Calculated properties

Q: What does r2SCAN give for an In atom (bonded to 5 O at 2.04 to 2.25 Å) in amorphous InGaO_x (In/Ga = 1/1) (pristine structure from quench run 8) (remark: such values missed their lab check, which had only other elements; a learned potential made the glass)?
A: The quadrupole coupling constant C_Q of ¹¹⁵In is 374 MHz and the EFG tensor asymmetry is 0.41.

Q: What does r²SCAN on HSE06 geometries give for substitutional ruthenium on the aluminum site in corundum (aluminium oxide) (charge +1, spin 1, about C1 symmetry, nucleus: O with 3 Al at 1.86 to 2.02 Å and 1 Ru at 1.95 Å, 1.95 Å from the atom with the most spin) (remark: the sign means little, as η is near 1)?
A: The ¹⁷O quadrupolar coupling constant C_Q is 3.63 MHz.

Task: estimate the PBE0-D3(BJ)//ωB97X-D3(BJ) result for the gas-phase ligand exchange WBr5 + SiCl4 → WBr4Cl + SiBrCl3 (remark: not checked against measurements; strong spin-orbit coupling is left out).
Answer: enthalpy change from reactants to products at 298 K 7.1 kJ/mol

Task: estimate the binary-encounter-Bethe (BEB) theory on G0W0 levels//ωB97X-D3(BJ) result for gaseous FeI(CO) (name: carbonyliodoiron) (remark: not checked against measurements).
Answer: total ionization cross section at an incident electron energy of 70 eV 11.9 Å², total ionization cross section at an incident electron energy of 100 eV 11.7 Å², total ionization cross section at an incident electron energy of 200 eV 9.70 Å², total ionization cross section at an incident electron energy of 500 eV 5.99 Å² and total ionization cross section at an incident electron energy of 1000 eV 3.73 Å²

Q: What does RPBE on rescaled r²SCAN geometries give for the Ru-F complex (substitutional Ru and off-center substitutional F on two Mo sites) in molybdenum [Im-3m, cubic] (108-site supercell, pair separation 3.30 Å, lattice-site separation 3.15 Å, 2 common host neighbors, F coordinated by 5 Mo) (remark: the same calculation in r2SCAN missed its lab check on indium's pairs in Cu and Ag; may include binding to the vacancy beside F)?
A: The E_b (positive if bound) is 0.250 eV.

Task: estimate the r²SCAN on r²SCAN+rVV10 geometries result for the adsorbed product of the step O-H* + O-AlEt2* → (O)2AlEt* + C2H6 (earlier: AlEt3 monomer binds at O-H and loses Et as C2H6) on OH-terminated amorphous InGaZnO4 (6.9 OH nm⁻²) (coverage 0.86 × 10¹⁴ cm⁻²) (remark: one small patch, and a learned potential made the glass; the surface is metastable, as it has a lower form; the product may have lower forms).
Answer: adsorbate-induced vacuum level shift relative to the adsorbate-free surface 0.18 eV

Task: estimate the DD-RSH-CAM result for substitutional niobium on the zinc site in ordered Mg0.125Zn0.875Se [F-43m, cubic] (ordered alloy, Wyckoff position 4b, coordinated by 4 Se at an average distance of 2.47 Å).
Answer: nearest-neighbour distance d_NN of Nb (neighbour: Se), charge +3 2.40 Å, off-center distance of the Nb dopant, charge state +3 0.04 Å, nearest-neighbour distance d_NN of Nb (neighbour: Se), charge +2 2.48 Å, off-center distance of the Nb dopant, charge state +2 0.04 Å, nearest-neighbour distance d_NN of Nb (neighbour: Se), charge +1 2.54 Å and off-center distance of the Nb dopant, charge state +1 0.03 Å

Task: estimate the rev-vdW-DF2//r²SCAN+rVV10 result for the reaction O-H* + SiH2Cl2 → O-SiH2Cl* + HCl (first ligand exchange) on hydroxylated β-Ga2O3(010) (5.8 terminal OH nm⁻², 5.8 bridging OH nm⁻²) (A_cell = 1.37 nm²) (remark: r2SCAN+rVV10 missed its lab check on barriers; a higher saddle may lie on the way; a lower path may exist; other bonds change too).
Answer: activation barrier from an intermediate 1.02 eV, ΔE‡ relative to separated reactants -0.10 eV, reverse activation barrier from an intermediate 1.31 eV and maximum rise in energy from any state to a later one on the full reaction and desorption profile 1.29 eV

Q: What does LC-ωPBE-D3(BJ)/SMD//B3LYP-D4 give for Si-O bond breaking by acid hydrolysis (H3O⁺, aqueous) in the SiF3-OSi(OH)3 cluster model of SiO2 (2 extra explicit H2O, [etchant] = 1 M, associative pathway) (remark: this method missed its lab check; probably too high, as the hydronium must stay beside the bond)?
A: The Gibbs free energy barrier at 25 °C (largest rise from the reactants or any preceding minimum) is 74.9 kJ/mol and the log10 of the Eyring rate constant per bond (s⁻¹) at 25 °C and 1 M etchant is -0.3.

Q: What does r2SCAN give for an O atom (bonded to 4 Zn; 3.22 Å from the defect) at an O vacancy holding one H (charge +1; as H on metal; the missing O was bonded to 1 Ga and 3 Zn; nearest metals Ga at 1.8 Å, Zn at 2.0 Å, Zn at 2.5 Å, Zn at 2.7 Å and Ga at 3.2 Å) in amorphous GaZnO_x (Ga/Zn = 1/5) (remark: such values missed their lab check; a learned potential made the glass)?
A: The C_Q(¹⁷O) is -2.53 MHz and the EFG tensor asymmetry is 0.71.

Q: What does DD-r²SCAN give for Cu on Zn's site next to Si on Zn's site in wurtzite ZnO [P63mc] (in its lowest form at each charge) (remark: not checked against measurements)?
A: The relaxation volume in charge state +2 with the Fermi level at the valence band maximum is 1.1 Å^3, the defect relaxation volume in charge state +2 at E_F = E_CBM is 6.1 Å^3, the linear strain dependence of the formation energy under in-plane biaxial tension on (001), defect charge +2, Fermi level pinned at the valence band edge is -78 meV/%, the lowest slope of formation energy vs. tensile strain among defect orientations, uniaxial stress along [100], charge +2, Fermi level at the valence band maximum is -27 meV/% and the max. dE_f/dε over orientations (uniaxial stress ∥ [100], tensile ε > 0, q = +2, E_F = E_VBM) is -10 meV/%.

Task: estimate the rev-vdW-DF2 result for a parallel bilayer of MgCl2 on GaS in AbbA CaB stacking (sites lettered from the bottom, anions in capitals, strained to a common lattice) (remark: not checked against measurements).
Answer: ΔE_stack (reference: AbbA BcA) -0.23 meV per unit cell, vertical separation between the closest atomic planes of neighboring layers 3.131 Å, electrostatic potential difference (vacuum above minus vacuum below) 102.3 mV, frequency of the shearing vibration between rigid layers 18.2 cm^-1 and rigid-layer breathing mode frequency 36.9 cm^-1